Simulation summary

cubic Mo [Im-3m], Cl_Mo + N_i defect complex, 108-site supercell, 2.41 Å apart, sharing no host neighbours, N beside 5 Mo
functional: r²SCAN
shortest N-Mo interatomic distance: 1.98 Å